Computed values

1. Mg$_{2}$PdBi (P4/mmm): r²SCAN wavelength (dip in reflectance) 400 nm, reflectance (dip in reflectance) 50 %
2. Ag$_{3}$In (I4/mmm): r²SCAN energy of formation -0.05 eV per atom
3. HfAg (P4/nmm): r²SCAN (remark: metallic, and in good metals electrons carry most of the heat) electronic thermal conductivity by Wiedemann Franz at 300 K 43 W/(m K), bulk over shear modulus 2.34, longitudinal sound speed 4.02 km/s, transverse sound speed 2.10 km/s, mean sound speed 2.35 km/s, Debye temperature 261 K, minimum lattice thermal conductivity 0.64 W/(m K)
4. Ra3Mg2Sb4 (C2/m): r2SCAN+rVV10 plasma frequency 0.70 eV, rms Fermi velocity 2.73 ×10⁵ m/s, resistivity times mean free path 305 ×10⁻¹⁶ Ω m², lowest plasma frequency 0.21 eV, highest plasma frequency 0.92 eV, resistivity times mean free path along best axis 184 ×10⁻¹⁶ Ω m²
5. Sc$_{2}$Au$_{4}$Zn$_{5}$ (Fmmm): r²SCAN states at the Fermi level 0.29 per eV per atom
6. zinc aluminum selenide (ZnAl$_{2}$Se$_{4}$) (I-4): r²SCAN mean Bader charge (Zn) 0.83 e, mean Bader charge (Al) 2.22 e, mean Bader charge (Se) -1.32 e
7. RbRaNbS4 (P21/m): r2SCAN+rVV10 field gradient Vzz (Rb) 1.21 ×10²¹ V/m², field gradient's asymmetry (Rb) 0.62, quadrupole coupling size (Rb) 3.91 MHz, highest NQR line (Rb) 2.08 MHz, field gradient Vzz (Ra) -14.7 ×10²¹ V/m², field gradient's asymmetry (Ra) 0.49
8. Ba$_{9}$In$_{4}$N (I4/m): r²SCAN field gradient Vzz (N) 1.69 ×10²¹ V/m², field gradient's asymmetry (N) 0.00, quadrupole coupling size (N) 0.834 MHz, highest NQR line (N) 0.625 MHz
9. Ge$_{3}$(PO$_{4}$)F$_{3}$ (P1): r²SCAN hole mass (at 17° from b) 1.6 m_e, hole mass (at 10° from the normal to the bc plane) 2.5 m_e, hole mass (at 35° from the normal to the ab plane) 4.9 m_e
10. LaCuNb$_{2}$O$_{7}$Br (P4/mmm): r2SCAN+U volume 14.8 Å³ per atom
11. MgNiO$_{3}$ (R-3): r2SCAN+U shear modulus 102 GPa, Young's modulus 259 GPa, Poisson ratio 0.27, density 4.68 g/cm³, hydrostatic bulk modulus 185 GPa, universal anisotropy index 0.03
12. Ba2Ni3 (P-3m1): r2SCAN+rVV10 reflectance (450 nm) 48 %, reflectance (550 nm) 47 %, reflectance (633 nm) 47 %, reflectance (650 nm) 48 %